Computed values

[HSE06-D3(BJ)//r²SCAN+rVV10] non-crystalline SiO₂ bearing 4.1 surface OH groups per nm², reaction O-H* + MgCp2 → O-Mg(C5H5)* + CpH (first ligand exchange), slab area 1.45 nm² per cell (remark: one patch of a glass that a learned potential made; the reference surface relaxed to a lower form): calculated initial band gap E_g of the thin slab with its surface states = 7.28 eV, vacuum-aligned highest occupied eigenvalue of the initial slab = -8.86 eV, slab LUMO energy relative to vacuum before the reaction step = -1.57 eV, calculated thin-slab E_g at the TS including surface states = 4.60 eV, calculated electronic gap of the thin slab model with its surface states following the reaction and release of any volatile product = 4.87 eV, slab HOMO energy vs. vacuum after reaction (any gas-phase product removed) = -6.36 eV
[HSE06-D3(BJ)//r²SCAN+rVV10] In₂O₃(111) (bixbyite, Ia-3, clean surface), etch step *InF + HF(g) → *InF-F + H (on 1 O) (HF splitting its H-F bond; once the site has reacted with 1 HF), supercell cross-section 1.78 nm²: calculated energy gap E_g of the thin slab with its surface states prior to the reaction = 2.36 eV, pre-reaction highest occupied energy level of the slab with respect to vacuum = -7.10 eV, lowest unoccupied level of the slab relative to the vacuum level before reaction = -4.73 eV, calculated electronic band gap of the product-adsorbed thin slab, with surface states included = 2.40 eV
[HSE06-D3(BJ)//r²SCAN+rVV10] Cl/NH-terminated β-Si₃N₄(0001) (6.0 Cl/nm², 6.0 NH/nm²), etch step (*N)2(*NH)SiCl + HF(g) → (*N)(*NH)SiClF + *NH (HF breaking the Si-N back bond (to *N)), supercell cross-section 1.50 nm² (remark: one edge is a state of the slab's back): calculated energy gap E_g of the thin slab with its surface states prior to the reaction = 4.97 eV, pre-reaction highest occupied energy level of the slab with respect to vacuum = -7.06 eV, lowest unoccupied level of the slab relative to the vacuum level before reaction = -2.09 eV, calculated electronic band gap of the product-adsorbed thin slab, with surface states included = 4.98 eV
[r²SCAN+rVV10] hydroxylated α-Al₂O₃(0001) surface bearing 15.3 bridging OH per nm², reaction O-H* + SiI4 → O-SiI3* + HI (first ligand exchange), slab area 1.37 nm² per cell: calculated initial band gap E_g of the thin slab with its surface states = 4.97 eV, calculated electronic gap of the thin slab model with its surface states following the reaction and release of any volatile product = 3.44 eV
[HSE06-D3(BJ)//r²SCAN+rVV10] amorphous Si₂N₂O terminated with 1.7 NH₂, 3.4 OH and 3.4 NH groups per nm², etch step (*O)Si(OH)3 + H2O(g) → *OH + Si(OH)4(g) (H2O breaking the last Si-O back bond; once the site has reacted with 2 H2O), at the Si atom initially coordinated to four O atoms at 1.62, 1.63, 1.63 and 1.68 Å, breaking the 1.68 Å bond, 1.18 nm² supercell (remark: one patch of a glass that a learned potential made; one site of one small amorphous model; the surface is metastable, as it has a lower form): calculated energy gap E_g of the thin slab with its surface states prior to the reaction = 5.09 eV, pre-reaction highest occupied energy level of the slab with respect to vacuum = -6.14 eV, lowest unoccupied level of the slab relative to the vacuum level before reaction = -1.05 eV, calculated E_g of the thin slab at the TS, surface states included = 4.96 eV
[HSE06-D3(BJ)//r²SCAN+rVV10] (2×1) Si(100) with one fluorine atom chemisorbed on each atom of the surface dimers, etch step (*Si)2(*SiF)SiF → the surface without it + SiF2(g) (SiF2 leaving, with its neighbour's F; doped with P; P in place of a subsurface Si, two bonds from the site), supercell cross-section 1.18 nm² (remark: a state is metallic, and so sensitive to the k-mesh; its electronic state is in doubt; its k-points omit Γ, so the gap may be too wide): calculated energy gap E_g of the thin slab with its surface states prior to the reaction = 0.00 eV
[HSE06-D3(BJ)//r²SCAN+rVV10] hydrogen-terminated germanium (110) with one Ge-H bond per top-layer atom, etch step (*Ge)(*GeH)2GeF + HF(g) + H2O(g) → (*GeH)2GeF2 + *GeH + H2O(g) (HF breaking the Ge-Ge back bond, with H2O as the proton's relay), supercell cross-section 1.36 nm² (remark: its k-points omit Γ, so the gap may be too wide): calculated energy gap E_g of the thin slab with its surface states prior to the reaction = 2.48 eV, pre-reaction highest occupied energy level of the slab with respect to vacuum = -5.36 eV, lowest unoccupied level of the slab relative to the vacuum level before reaction = -2.88 eV, calculated gap between the highest occupied and lowest unoccupied levels of the thin slab, surface states included, after the step and loss of any gaseous product = 2.49 eV, slab HOMO energy vs. vacuum after reaction, with any gas-phase product removed = -5.75 eV, lowest unoccupied energy level of the slab relative to vacuum after the reaction step and removal of any gaseous product = -3.25 eV
[HSE06-D3(BJ)//r²SCAN+rVV10] bare rutile SnO2(110), etch step *OH + *OH → *O + H2O(g) (H2O forming from OH and a neighbouring OH; once the site has reacted with 2 HCl), 1.29 nm² cell (remark: sensitive to the slab's thickness): calculated E_g of the thin slab at the TS, surface states included = 2.18 eV, calculated gap between the highest occupied and lowest unoccupied levels of the thin slab, surface states included, after the step and loss of any gaseous product = 2.06 eV, slab HOMO energy vs. vacuum after reaction, with any gas-phase product removed = -8.75 eV, lowest unoccupied energy level of the slab relative to vacuum after the reaction step and removal of any gaseous product = -6.68 eV
[HSE06-D3(BJ)//r²SCAN+rVV10] monolayer MoS2, with one top S in 16 missing, etch step PF3(g) → F (on 2 Mo) + PF2 (near the surface, with no covalent bond to it) (PF3 breaking its P-F bond), 1.40 nm² cell (remark: its k-points omit Γ, so the gap may be too wide): calculated energy gap E_g of the thin slab with its surface states prior to the reaction = 1.68 eV, pre-reaction highest occupied energy level of the slab with respect to vacuum = -6.28 eV, lowest unoccupied level of the slab relative to the vacuum level before reaction = -4.60 eV, calculated E_g of the thin slab at the TS, surface states included = 1.08 eV, calculated electronic band gap of the product-adsorbed thin slab, with surface states included = 1.48 eV
[r²SCAN+rVV10] H-terminated Si(001)-(2×1) slab with both in-plane lattice constants changed by −3.0%, neutral Ga atom on Si's site, slab area 2.22 nm² per cell (remark: its k-points omit Γ, so the gap may be too wide): calculated gap of the thin slab with its surface states (with Ga in the fourth atomic layer (between the dimer rows)) = 0.08 eV, calculated gap of the thin slab with its surface states (with Ga in the fourth atomic layer (under a dimer row)) = 0.09 eV, calculated E_g of the slab (surface states included), Ga in the sixth atomic layer = 0.07 eV, calculated gap of the thin slab with its surface states (with Ga in the ninth atomic layer) = 0.07 eV, calculated gap of the thin slab with its surface states (with Ga in the top atomic layer, without that site's H) = 1.11 eV
[HSE06-D3(BJ)//r²SCAN+rVV10] clean InP(110), reaction SbH3(g) → SbH2* + H* (dissociative adsorption; SbH2 goes to the In atom and H to the P atom) at two bonded surface atoms (bare In and bare P), 1.47 nm² cell (remark: its k-points omit Γ, so the gap may be too wide): calculated initial band gap E_g of the thin slab with its surface states = 2.37 eV, vacuum-aligned highest occupied eigenvalue of the initial slab = -5.83 eV, slab LUMO energy relative to vacuum before the reaction step = -3.46 eV, calculated thin-slab E_g at the TS including surface states = 2.35 eV, calculated final-state thin-slab band gap (products adsorbed, surface states included) = 2.41 eV